First-principles data

hydroxylated monoclinic ZrO2(-111), with 4.5 bridging OH per nm², surface Zr atom (bonded to 6 O, and to Cl of the adsorbate; 1.3 Å below the adsorbate-free surface's top heavy atom) beside the adsorbed product of the step O-H* + AlMe2Cl → O-AlMeCl* + CH4, coverage 0.75 per nm²; r2SCAN+rVV10 (remark: the product may have lower forms); length of the shortest zirconium–oxygen bond 2.02 Å; maximum Zr–O bond length 2.27 Å; Zr(surface)-Cl(adsorbate) bond distance 2.79 Å